Computed values

cadmium hafnate (Cm) by HSE06 => theoretical band gap 3.56 eV